{"compound": "As2Se3", "space_group": "C2/m", "system": "F on Se's site, site 4i at 0.27 0 0.33", "method": "r²SCAN+rVV10 with HSE06 band edges", "(+/-) charge transition level above the VBM [eV]": 0.63, "(+/-) charge transition level below the CBM [eV]": 0.43}